* OH-terminated α-Al2O3(0001) with 15.3 bridging OH nm⁻², band of the O-H stretch of OH bonded to two Al (one mode per cell) at the reacting site before the step O-SiMe3* + Al2Me6 → O-Al2Me5* + SiMe4 (earlier: SiMe3(NMe2) binds at O-H and loses NMe2 as HNMe2), simulation cell of 1.4 nm²: r²SCAN+rVV10 (remark: not checked against measurements) infrared intensity (per cell, field normal to the surface) 1.1 km/mol
* α-cristobalite SiO2(101) with 4.9 single silanols per nm², band of the antisymmetric B-O stretch of OH bonded to B (one mode per cell) at the reacting site before the step B-O-H* + HfCl4 → B-O-HfCl3* + HCl (earlier: BCl3 binds at O-H and loses Cl as HCl, then H2O replaces the grafted group's Cl with OH, releasing HCl (twice)), 1.6 nm² cell: DFT-PBEsol (remark: not checked against measurements) infrared intensity (per cell, field normal to the surface) 11 km/mol
* (NH2 + H)/AlN(10-10) at full coverage (one NH2 atop each surface Al, one H atop each surface N), band of the Al-N stretch of NH2 bonded to Al (mixed with the rock of NH2 bonded to Al; motion of the slab's own bonds; 4 modes per cell) at the reacting site before the step N-H* + Hf(NEtMe)4 → N-Hf(NEtMe)3* + HNEtMe, simulation cell of 0.9 nm²: DFT-PBEsol (remark: not checked against measurements) infrared intensity (per cell, field normal to the surface) 60 km/mol
* otherwise H-covered Si(111), band of the symmetric Ge-H stretch of GeH3 bonded to Si (2 modes per cell) at the reacting site after the step Ge2H6(g) → GeH3* + GeH3* (at two neighbouring top atoms (bare Si and bare Si)), 1.2 nm² cell: DFT-PBEsol (remark: not checked against measurements; the product may have lower forms) infrared intensity (per cell, field normal to the surface) 45 km/mol
* β-Si3N4(0001) with 6.0 NH2 and 6.0 NH per nm², band of the antisymmetric N-H stretch of weakly hydrogen-bonded NH2 bonded to Hf and Si (the higher in wavenumber of 2 such; one mode per cell) at the reacting site after the step N-HfCl2(NH2)* + NH3 → N-HfCl(NH2)2* + HCl (earlier: HfCl4 binds at N-H and loses Cl as HCl, then NH3 replaces the grafted group's Cl with NH2, releasing HCl), 1.5 nm² cell: rev-vdW-DF2 (remark: not checked against measurements; the product may have lower forms) infrared intensity (per cell, field normal to the surface) 6.7 km/mol
* clean Ag(111), band of the antisymmetric deformation of CH3 bonded to N (mixed with the antisymmetric deformation of CH3 bonded to Si; the lower in wavenumber of 2 such; 2 modes per cell) at the reacting site after the step SiMe3(NMe2) → SiMe3* + NMe2*, simulation cell of 1.2 nm²: r²SCAN+rVV10 (remark: not checked against measurements; the product may have lower forms) infrared intensity (per cell, field normal to the surface) 0.7 km/mol
* amorphous InGaZnO4 with 6.9 OH per nm², band of the O-H stretch of weakly hydrogen-bonded OH bonded to In and Zn (one mode per cell) at the reacting site after the step O-H* + O-SiH2(NHtBu)* → (O)2SiH2* + tBuNH2 (earlier: SiH2(NHtBu)2 binds at O-H and loses NHtBu as tBuNH2), 1.2 nm² cell: DFT-PBEsol (remark: not checked against measurements; one small patch, and a learned potential made the glass; the product may have lower forms; rough, from few k-points) infrared intensity (per cell, summed over both in-plane directions) 400 km/mol
* otherwise H-saturated Ge(110) surface, band of the bend of GeH bonded to three Ge (2 modes per cell) beside the reacting site before the step GeH4(g) → GeH3* + H* (at two bonded surface atoms (bare Ge and bare Ge)), simulation cell of 1.4 nm²: rev-vdW-DF2 (remark: not checked against measurements) infrared intensity (per cell, field normal to the surface) 1.6 km/mol
* clean Ru(0001), band of the antisymmetric N-C stretch of CH3 bonded to N (the highest in wavenumber of 3 such; one mode per cell) at the reacting site after the step Ti(NMe2)4 → Ti(NMe2)3* + NMe2*, simulation cell of 1.0 nm²: rev-vdW-DF2 (remark: not checked against measurements; the product may have lower forms) infrared intensity (per cell, field normal to the surface) 1.8 km/mol
* hydroxyl-terminated monoclinic HfO2(-111) with 2.3 terminal and 2.3 bridged OH per nm², band of the bend of OH bonded to two Hf (the lower in wavenumber of 2 such; 2 modes per cell) at the reacting site before the step O-H* + SiCl4 → O-SiCl3* + HCl, simulation cell of 1.3 nm²: r²SCAN+rVV10 (remark: not checked against measurements) infrared intensity (per cell, field normal to the surface) 58 km/mol
* clean Ir(111), band of the antisymmetric deformation of CH3 bonded to C (4 modes per cell) at the reacting site after the step ZnEt* → Zn* + Et* (earlier: ZnEt2 dissociates at its bond to Et), simulation cell of 1.0 nm²: r²SCAN+rVV10 (remark: not checked against measurements; noisy force constants; the product may have lower forms) infrared intensity (per cell, field normal to the surface) 2.8 km/mol
* GaN(10-10), with one NH2 on each top Ga and one H on each top N, band of the symmetric N-H stretch of weakly hydrogen-bonded NH2 bonded to Ga (2 modes per cell) at the reacting site before the step N-H* + SiMe3(NMe2) → N-SiMe3* + HNMe2, 1.0 nm² cell: r²SCAN+rVV10 (remark: not checked against measurements) infrared intensity (per cell, field normal to the surface) 0.0 km/mol
* clean Mo(110), band of the rock of CH3 bonded to C (mixed with the wag of CH2 bonded to C and three Mo; C-C stretch of CH3 bonded to C; the higher in wavenumber of 2 such; one mode per cell) at the reacting site before the step Et* + H* → C2H6 (earlier: C2H6 dissociates at a bond to H), simulation cell of 1.1 nm²: DFT-PBEsol (remark: not checked against measurements) infrared intensity (per cell, field normal to the surface) 0.1 km/mol
* otherwise H-terminated Si0.25Ge0.75(001)-(2×1), band of the symmetric stretch of H bonded to B and Si (mixed with the antisymmetric stretch of H bonded to B and Si; one mode per cell) at the reacting site after the step B2H6(g) → BH3* + BH3(g) (at the two atoms of one dimer (bare Si and bare Si)), simulation cell of 2.5 nm²: r²SCAN+rVV10 (remark: not checked against measurements; the product may have lower forms) infrared intensity (per cell, field normal to the surface) 5.7 km/mol
* clean W(110), band of the antisymmetric Ru-C stretch of CH2 bonded to C and Ru (mixed with the skeletal bend at C bonded to three C and Ru; torsion of CH3 bonded to C; 2 modes per cell) at the reacting site after the step Ru(dmbd)(CO)3 → Ru(dmbd)(CO)2* + CO* (dmbd = 2,3-dimethylbutadiene), simulation cell of 1.1 nm²: DFT-PBEsol (remark: not checked against measurements; the product may have lower forms) infrared intensity (per cell, field normal to the surface) 0.2 km/mol